Simulation summary

According to r2SCAN, a C DB backed by three Si atoms near the interface of SiO₂ with the polar faces of 4H-SiC, interface model 2 (0.8 Å into the 4H-SiC from interface 2, the C face, (000-1), of 4H-SiC against SiO2, total charge 0, reaction: C• + H2 → C-H + H) (remark: one path at one site in one model; the same calculation in HSE06 missed its lab check) has an EIS relative to neutral DB + H₂(g) of 0.06 eV, a relative energy of the transition state (zero: separated neutral dangling bond and H₂ gas molecule) of 0.48 eV, a final-state energy relative to the isolated neutral dangling bond and gas-phase H₂ of 0.14 eV and a reaction energy from isolated reactants to isolated products of 0.21 eV.
At the r2SCAN level, a Si dangling bond (backed by three Si, a centre of the Pb family) near the interface of SiO₂ on a Si(001) substrate (model #2) (1.2 Å into the Si from interface 2, total charge 0, reaction: Si• + H2 → Si-H + H) (remark: one path at one site in one model; the released atom ends up bonded, not free; the same calculation in HSE06 missed its lab check) shows an EIS relative to neutral DB + H₂(g) of 0.29 eV, a relative energy of the transition state (zero: separated neutral dangling bond and H₂ gas molecule) of 0.73 eV, a final-state energy relative to the isolated neutral dangling bond and gas-phase H₂ of 0.18 eV and a reaction energy from isolated reactants to isolated products of 1.26 eV.
According to LC-ωPBE, a Si dangling bond (backed by three O) near the interface of nitrided SiO2 on Si0.75Ge0.25(110) strained to Si (6.1 Å into the amorphous SiO2 from interface 1, total charge 0, reaction: Si• + H2 → Si-H + H) (remark: one path at one site in one model; the same calculation in HSE06 missed its lab check) has an EIS relative to neutral DB + H₂(g) of 0.04 eV, a relative energy of the transition state (zero: separated neutral dangling bond and H₂ gas molecule) of 0.56 eV, a final-state energy relative to the isolated neutral dangling bond and gas-phase H₂ of 0.32 eV and a reaction energy from isolated reactants to isolated products of 0.28 eV.
At the LC-ωPBE level, the •Ge≡O3 defect near the GeO₂/Ge(001) interface (3.7 Å into the amorphous GeO2 from interface 2, total charge 0, reaction: Ge• + H2 → Ge-H + H) (remark: one path at one site in one model; not checked against measurements) shows an EIS relative to neutral DB + H₂(g) of 0.00 eV, a relative energy of the transition state (zero: separated neutral dangling bond and H₂ gas molecule) of 1.12 eV, a final-state energy relative to the isolated neutral dangling bond and gas-phase H₂ of 0.86 eV and a reaction energy from isolated reactants to isolated products of 0.84 eV.